Calculated properties

When an adlayer of Cp on N-terminated ε-TaN(10-11) (1.12 nm² surface supercell) is calculated with rev-vdW-DF2 (remark: not checked against measurements; lies above a mixture of thinner and denser layers in rev-vdW-DF2), the average formation energy per adsorbate at a coverage of 2.7 nm⁻², relative to gas-phase CH₄ and H₂ is 3.99 eV.

When an adlayer of atomic Cl on Si/Ti-terminated Ti5Si3(0001) (1.44 nm² cell) is calculated with rev-vdW-DF2 (remark: not checked against measurements; the program warned about an electronic state), the integral formation energy per adsorbate at 0.7 nm⁻², referred to gaseous Cl₂ is -3.69 eV, the integral formation energy per adsorbate at 2.8 nm⁻², referred to gaseous Cl₂ is -3.30 eV and the integral formation energy per adsorbate at 11.1 nm⁻², referred to gaseous Cl₂ is -1.99 eV.

We ran r²SCAN+rVV10//rev-vdW-DF2 on NH₂/RuAl(100) adlayer system with Al termination (1.07 nm² surface supercell) (remark: not checked against measurements) and found that its average formation energy per adsorbate at a coverage of 0.9 nm⁻², relative to gas-phase NH₃ and H₂ is -1.05 eV, its average formation energy per adsorbate at a coverage of 3.7 nm⁻², relative to gas-phase NH₃ and H₂ is -0.99 eV, its average formation energy per adsorbate at a coverage of 5.6 nm⁻², relative to gas-phase NH₃ and H₂ is -0.94 eV, its average formation energy per adsorbate at a coverage of 7.4 nm⁻², relative to gas-phase NH₃ and H₂ is -0.89 eV, its average formation energy per adsorbate at a coverage of 12.1 nm⁻², relative to gas-phase NH₃ and H₂ is -0.54 eV and its average formation energy per adsorbate at a coverage of 14.9 nm⁻², relative to gas-phase NH₃ and H₂ is -0.16 eV.

We ran rev-vdW-DF2 on Al-terminated Al₃Ta(110) with an adlayer of N atoms (1.4 nm² surface supercell) (remark: not checked against measurements; the surface itself rearranges; at best metastable in rev-vdW-DF2; may be far too high, as forms that rebuild the surface were set aside) and found that its integral formation energy per adsorbate at 11.5 nm⁻², referred to gaseous N₂ is -0.98 eV and its integral formation energy per adsorbate at 12.2 nm⁻², referred to gaseous N₂ is -0.87 eV.

We ran optB88-vdW//rev-vdW-DF2 on an adlayer of (CH3)3CN on Mo(111) (1.55 nm² cell) (remark: not checked against measurements) and found that its mean formation energy per adsorbate at 4.5 per nm², referenced to CH₄(g), NH₃(g) and H₂(g) is 2.04 eV.

We ran RPBE//rev-vdW-DF2 on Ir/Ir(111) (1.03 nm² surface supercell) (remark: not checked against measurements) and found that its mean energy of formation per adsorbate from Ir(s) at 1.0 per nm² is 1.72 eV and its mean energy of formation per adsorbate from Ir(s) at 15.5 per nm² is -0.01 eV.

When N/RuSi(110) with mixed Ru/Si termination (CsCl-type) (0.97 nm² surface supercell) is calculated with RPBE//rev-vdW-DF2 (remark: not checked against measurements; the surface itself rearranges; lies above a mixture of thinner and denser layers in rev-vdW-DF2), the integral formation energy per adsorbate at 10.3 nm⁻², referred to gaseous N₂ is 0.51 eV and the integral formation energy per adsorbate at 13.4 nm⁻², referred to gaseous N₂ is 0.60 eV.

When an adlayer of atomic Br on Si-terminated tetragonal MoSi2(112) (1.24 nm² cell) is calculated with r²SCAN+rVV10//rev-vdW-DF2 (remark: not checked against measurements; the surface itself rearranges), the integral formation energy per adsorbate at 6.5 nm⁻², referred to gaseous Br₂ is -1.85 eV, the integral formation energy per adsorbate at 8.1 nm⁻², referred to gaseous Br₂ is -1.70 eV and the integral formation energy per adsorbate at 9.7 nm⁻², referred to gaseous Br₂ is -1.46 eV.

When atomic F overlayer on the Al-Rh co-terminated (110) face of RhAl (1.01 nm² surface supercell) is calculated with RPBE//rev-vdW-DF2 (remark: not checked against measurements; the surface itself rearranges; may be far too high, as forms that rebuild the surface were set aside), the integral formation energy per adsorbate at 11.9 nm⁻², referred to gaseous F₂ is -3.20 eV.

We ran optB88-vdW//rev-vdW-DF2 on NiAl(110) slab with Al/Ni termination and a CN adsorbate layer (0.94 nm² surface supercell) (remark: not checked against measurements) and found that its mean formation energy per adsorbate at 1.1 per nm², referenced to CH₄(g), NH₃(g) and H₂(g) is 2.18 eV, its mean formation energy per adsorbate at 3.2 per nm², referenced to CH₄(g), NH₃(g) and H₂(g) is 2.27 eV, its mean formation energy per adsorbate at 4.3 per nm², referenced to CH₄(g), NH₃(g) and H₂(g) is 2.26 eV, its mean formation energy per adsorbate at 6.4 per nm², referenced to CH₄(g), NH₃(g) and H₂(g) is 2.27 eV, its mean formation energy per adsorbate at 8.5 per nm², referenced to CH₄(g), NH₃(g) and H₂(g) is 2.45 eV and its mean formation energy per adsorbate at 9.6 per nm², referenced to CH₄(g), NH₃(g) and H₂(g) is 2.56 eV.

When the C adatom layer on the NiSi (010) facet with mixed nickel/silicon termination (axis convention b < a < c) (1.16 nm² surface supercell) is calculated with r²SCAN+rVV10//rev-vdW-DF2 (remark: not checked against measurements; the surface itself rearranges), the average formation energy per adsorbate at a coverage of 8.7 nm⁻², relative to gas-phase CH₄ and H₂ is 2.42 eV, the average formation energy per adsorbate at a coverage of 10.4 nm⁻², relative to gas-phase CH₄ and H₂ is 2.52 eV and the average formation energy per adsorbate at a coverage of 11.3 nm⁻², relative to gas-phase CH₄ and H₂ is 2.59 eV.

When an adlayer of atomic N on Si-terminated C49-TiSi2(021) (axes a < c < b) (1.36 nm² cell) is calculated with optB88-vdW//rev-vdW-DF2 (remark: not checked against measurements; the surface itself rearranges; at best metastable in rev-vdW-DF2; may be far too high, as forms that rebuild the surface were set aside), the integral formation energy per adsorbate at 16.2 nm⁻², referred to gaseous N₂ is -1.00 eV.

We ran RPBE//rev-vdW-DF2 on surface-bound SiH on the (111) facet of platinum (1.29 nm² surface supercell) and found that its average formation energy per adsorbate at a coverage of 0.8 nm⁻², relative to gas-phase SiH₄ and H₂ is -1.80 eV, its average formation energy per adsorbate at a coverage of 2.3 nm⁻², relative to gas-phase SiH₄ and H₂ is -1.73 eV, its average formation energy per adsorbate at a coverage of 4.7 nm⁻², relative to gas-phase SiH₄ and H₂ is -1.73 eV and its average formation energy per adsorbate at a coverage of 5.4 nm⁻², relative to gas-phase SiH₄ and H₂ is -1.65 eV.

When surface-bound NH on the (110) facet of tungsten (1.14 nm² surface supercell) is calculated with r²SCAN+rVV10//rev-vdW-DF2, the average formation energy per adsorbate at a coverage of 0.9 nm⁻², relative to gas-phase NH₃ and H₂ is -1.72 eV, the average formation energy per adsorbate at a coverage of 3.5 nm⁻², relative to gas-phase NH₃ and H₂ is -1.72 eV, the average formation energy per adsorbate at a coverage of 5.3 nm⁻², relative to gas-phase NH₃ and H₂ is -1.70 eV, the average formation energy per adsorbate at a coverage of 7.0 nm⁻², relative to gas-phase NH₃ and H₂ is -1.63 eV, the average formation energy per adsorbate at a coverage of 8.8 nm⁻², relative to gas-phase NH₃ and H₂ is -1.59 eV and the average formation energy per adsorbate at a coverage of 10.5 nm⁻², relative to gas-phase NH₃ and H₂ is -1.51 eV.

When Al₃Sc(111) slab with Al/Sc termination and a CH₃O adsorbate layer (1.16 nm² surface supercell) is calculated with optB88-vdW//rev-vdW-DF2 (remark: not checked against measurements), the mean formation energy per adsorbate at 0.9 per nm², referenced to CH₄(g), H₂O(g) and H₂(g) is -0.71 eV, the mean formation energy per adsorbate at 3.4 per nm², referenced to CH₄(g), H₂O(g) and H₂(g) is -0.62 eV, the mean formation energy per adsorbate at 5.2 per nm², referenced to CH₄(g), H₂O(g) and H₂(g) is -0.57 eV, the mean formation energy per adsorbate at 6.9 per nm², referenced to CH₄(g), H₂O(g) and H₂(g) is -0.49 eV, the mean formation energy per adsorbate at 8.6 per nm², referenced to CH₄(g), H₂O(g) and H₂(g) is -0.39 eV and the mean formation energy per adsorbate at 10.3 per nm², referenced to CH₄(g), H₂O(g) and H₂(g) is -0.25 eV.

When ruthenium (0001) substrate carrying an adsorbed layer of atomic chlorine (1.02 nm² surface supercell) is calculated with optB88-vdW//rev-vdW-DF2 (remark: a forced packing, past saturation), the integral formation energy per adsorbate at 12.8 nm⁻², referred to gaseous Cl₂ is -1.47 eV.

We ran rev-vdW-DF2 on Si-terminated Mo₅Si₃(110) with an adlayer of Mo atoms (1.01 nm² surface supercell) (remark: not checked against measurements; at best metastable in rev-vdW-DF2; lies above a mixture of thinner and denser layers in rev-vdW-DF2) and found that its mean energy of formation per adsorbate from Mo(s) at 15.9 per nm² is 0.69 eV.

We ran optB88-vdW//rev-vdW-DF2 on CN adsorbed on Ni-terminated δ-Ni₂Si(100) (axes b < a < c) (1.05 nm² surface supercell) (remark: not checked against measurements; the surface itself rearranges; at best metastable in rev-vdW-DF2; may be far too high, as forms that rebuild the surface were set aside) and found that its mean formation energy per adsorbate at 11.5 per nm², referenced to CH₄(g), NH₃(g) and H₂(g) is 3.06 eV.

When an atomic oxygen overlayer on the silicon-terminated (210) face of TiSi (unit cell with b < c < a) (0.97 nm² surface supercell) is calculated with r²SCAN+rVV10//rev-vdW-DF2 (remark: not checked against measurements; the surface itself rearranges; may be too high, as it was run without spin), the integral formation energy per adsorbate at 10.3 nm⁻², referred to gaseous O₂ is -4.00 eV, the integral formation energy per adsorbate at 12.3 nm⁻², referred to gaseous O₂ is -3.93 eV and the integral formation energy per adsorbate at 14.4 nm⁻², referred to gaseous O₂ is -3.93 eV.

We ran rev-vdW-DF2 on an adlayer of NiCp on Ni(111) (0.85 nm² surface supercell) (remark: not checked against measurements) and found that its ΔEf per adsorbate at 1.2 nm^-2 vs. Ni(s), CH₄(g), H₂(g), mean is 5.20 eV, its ΔEf per adsorbate at 2.4 nm^-2 vs. Ni(s), CH₄(g), H₂(g), mean is 5.23 eV, its ΔEf per adsorbate at 3.5 nm^-2 vs. Ni(s), CH₄(g), H₂(g), mean is 5.21 eV and its ΔEf per adsorbate at 4.7 nm^-2 vs. Ni(s), CH₄(g), H₂(g), mean is 5.58 eV.

When atomic Br overlayer on the Hf-N co-terminated (100) face of HfN (1.03 nm² surface supercell) is calculated with rev-vdW-DF2 (remark: not checked against measurements; the surface itself rearranges; at best metastable in rev-vdW-DF2; a forced packing, past saturation; the program warned about an electronic state), the integral formation energy per adsorbate at 10.7 nm⁻², referred to gaseous Br₂ is -1.79 eV.

We ran rev-vdW-DF2 on surface-bound HCOO on the (111) facet of copper (0.9 nm² surface supercell) and found that its mean formation energy per adsorbate at 7.8 per nm², referenced to H₂O(g), CH₄(g) and H₂(g) is 1.52 eV, its mean formation energy per adsorbate at 8.9 per nm², referenced to H₂O(g), CH₄(g) and H₂(g) is 1.74 eV and its mean formation energy per adsorbate at 10.0 per nm², referenced to H₂O(g), CH₄(g) and H₂(g) is 1.95 eV.

We ran optB88-vdW//rev-vdW-DF2 on acac adlayer on mixed Al/Ir-terminated IrAl(110) (1.02 nm² cell, acac: acetylacetonate) (remark: not checked against measurements; lies above a mixture of thinner and denser layers in rev-vdW-DF2) and found that its mean formation energy per adsorbate at 3.9 per nm², referenced to CH₄(g), H₂O(g) and H₂(g) is 4.33 eV.

When CH/Al₃Ti(110) adlayer system with Al termination (1.4 nm² surface supercell) is calculated with optB88-vdW//rev-vdW-DF2 (remark: not checked against measurements; the surface itself rearranges; at best metastable in rev-vdW-DF2; may be far too high, as forms that rebuild the surface were set aside), the average formation energy per adsorbate at a coverage of 9.3 nm⁻², relative to gas-phase CH₄ and H₂ is 1.46 eV.

When an adlayer of NH2 on Co/Si-terminated CoSi(100) (1.17 nm² cell) is calculated with rev-vdW-DF2 (remark: not checked against measurements; the surface itself rearranges; at best metastable in rev-vdW-DF2; a forced packing, past saturation), the average formation energy per adsorbate at a coverage of 16.2 nm⁻², relative to gas-phase NH₃ and H₂ is 0.39 eV.

We ran optB88-vdW//rev-vdW-DF2 on Co-covered CoAl(110) surface with Al/Co termination (atomic Co adlayer) (0.91 nm² surface supercell) (remark: not checked against measurements; the program warned about an electronic state) and found that its mean energy of formation per adsorbate from Co(s) at 1.1 per nm² is 0.91 eV.

When surface-bound OH on the (211) facet of rhodium (1.07 nm² surface supercell) is calculated with optB88-vdW//rev-vdW-DF2, the average formation energy per adsorbate at a coverage of 0.9 nm⁻², relative to gas-phase H₂O and H₂ is -0.62 eV, the average formation energy per adsorbate at a coverage of 3.7 nm⁻², relative to gas-phase H₂O and H₂ is -0.49 eV, the average formation energy per adsorbate at a coverage of 5.6 nm⁻², relative to gas-phase H₂O and H₂ is -0.36 eV, the average formation energy per adsorbate at a coverage of 7.5 nm⁻², relative to gas-phase H₂O and H₂ is -0.32 eV, the average formation energy per adsorbate at a coverage of 11.2 nm⁻², relative to gas-phase H₂O and H₂ is -0.25 eV and the average formation energy per adsorbate at a coverage of 15.0 nm⁻², relative to gas-phase H₂O and H₂ is -0.08 eV.

We ran rev-vdW-DF2 on surface-bound NH on the (0001) facet of cobalt (0.85 nm² surface supercell) (remark: not checked against measurements) and found that its average formation energy per adsorbate at a coverage of 1.2 nm⁻², relative to gas-phase NH₃ and H₂ is -0.36 eV, its average formation energy per adsorbate at a coverage of 4.7 nm⁻², relative to gas-phase NH₃ and H₂ is -0.34 eV, its average formation energy per adsorbate at a coverage of 7.1 nm⁻², relative to gas-phase NH₃ and H₂ is -0.28 eV, its average formation energy per adsorbate at a coverage of 9.4 nm⁻², relative to gas-phase NH₃ and H₂ is -0.23 eV, its average formation energy per adsorbate at a coverage of 11.8 nm⁻², relative to gas-phase NH₃ and H₂ is 0.01 eV and its average formation energy per adsorbate at a coverage of 14.1 nm⁻², relative to gas-phase NH₃ and H₂ is 0.17 eV.

We ran rev-vdW-DF2 on an adlayer of MoCp on Mo/N-terminated β-Mo2N(001) (1.08 nm² surface supercell) (remark: not checked against measurements; a forced packing, past saturation) and found that its ΔEf per adsorbate at 5.6 nm^-2 vs. Mo(s), CH₄(g), H₂(g), mean is 5.91 eV.

When NH/NiSi₂(111) adlayer system with Si termination (1.15 nm² surface supercell) is calculated with r²SCAN+rVV10//rev-vdW-DF2 (remark: not checked against measurements), the average formation energy per adsorbate at a coverage of 0.9 nm⁻², relative to gas-phase NH₃ and H₂ is 0.58 eV.

When CH₃O on γ-phase TiAl(110) with Al termination (1.37 nm² surface supercell) is calculated with rev-vdW-DF2 (remark: not checked against measurements; the surface itself rearranges; at best metastable in rev-vdW-DF2; may be far too high, as forms that rebuild the surface were set aside), the mean formation energy per adsorbate at 11.7 per nm², referenced to CH₄(g), H₂O(g) and H₂(g) is 0.11 eV and the mean formation energy per adsorbate at 13.1 per nm², referenced to CH₄(g), H₂O(g) and H₂(g) is 0.34 eV.

When an adlayer of CH on Si-terminated CoSi2(111) (1.12 nm² cell) is calculated with optB88-vdW//rev-vdW-DF2 (remark: not checked against measurements; the surface itself rearranges), the average formation energy per adsorbate at a coverage of 8.1 nm⁻², relative to gas-phase CH₄ and H₂ is 1.53 eV, the average formation energy per adsorbate at a coverage of 9.9 nm⁻², relative to gas-phase CH₄ and H₂ is 1.55 eV and the average formation energy per adsorbate at a coverage of 10.8 nm⁻², relative to gas-phase CH₄ and H₂ is 1.57 eV.